First-principles data

| Crystal | Symmetry | Theory | Remark | Result |
|---|---|---|---|---|
| interface of ZnCdSe (Zn fraction 0.5) with Cd0.625Mg0.375S0.625Se0.375 on a (001) Zn0.75Cd0.25Se substrate | - | HSE06 with spin–orbit coupling | - | Ec(Cd0.625Mg0.375S0.625Se0.375) - Ec(Zn0.5Cd0.5Se) 0.102 eV; Ev(Zn0.5Cd0.5Se) - Ev(Cd0.625Mg0.375S0.625Se0.375) 0.616 eV; calculated bandgap of Zn0.5Cd0.5Se 1.73 eV; calculated bandgap of Cd0.625Mg0.375S0.625Se0.375 2.45 eV |
| SrZn2As2 (0001)/CaCd2As2 (0001) junction, coincidence cell 3 | - | r2SCAN+rVV10 | - | work per unit area to separate the interface into two free surfaces 1.28 J/m2; minimum distance across the interface d_min 2.69 Å; interface dipole potential step ΔV 0.615 eV |
| HfS2 on MoSTe | - | r2SCAN+rVV10 with HSE06 band edges | unreliable, as it has next to no gap | Ec(HfS2) - Ec(MoSTe) -1.15 eV |
| MgZn3Se4 | I-42m | HSE06 with spin-orbit coupling where it matters, over all directions | - | electron effective mass 0.16 m_0 |
| ScAlCO | R-3m, No. 166 | r2SCAN meta-GGA | - | rigidity modulus 130 GPa; E-modulus 316 GPa |
| Sc2TaPd9 | P4/mmm, No. 123 | r2SCAN meta-GGA | - | cell volume per atom 15.5 A^3/atom |
| Cu host with Ti solute at T = 600 K | - | r2SCAN meta-GGA | - | grain boundary segregation free energy -0.422 eV; solute segregation energy at the strongest trapping site -0.527 eV; volume change per dissolved impurity atom 5.16 Å3 |
| TiRu (110)/CoPt (100) junction | - | r2SCAN+rVV10 | - | work per unit area to separate the interface into two free surfaces 4.73 J/m2; minimum distance across the interface d_min 2.50 Å; work function of TiRu minus that of CoPt -0.108 eV |
| P-4m2 Si3Ge(112) [diamond structure (110)] on P-43m Cu3TaSe4(110) | - | r2SCAN+rVV10 | - | work per unit area to separate the interface into two free surfaces 1.02 J/m2; minimum distance across the interface d_min 2.29 Å; interface dipole potential step ΔV 0.880 eV |
| NbP (001)/trigonal SiO2 (01-11) | - | r2SCAN+rVV10 with HSE06 band edges | this method failed a lab check: a barrier's change between two metals on one substrate | electron Schottky barrier 2.53 eV; hole Schottky barrier 5.34 eV |
| AlGaN2 (010) [wurtzite (10-10)] on top of LaYO3 (110) | - | r2SCAN+rVV10 with HSE06 band edges | - | Ev(AlGaN2) - Ev(LaYO3) 0.835 eV; Ec(AlGaN2) - Ec(LaYO3) -1.13 eV |
| SnS2 on GeSe | - | r2SCAN+rVV10 with HSE06 band edges | unreliable, as it has next to no gap | Ec(SnS2) - Ec(GeSe) -1.29 eV |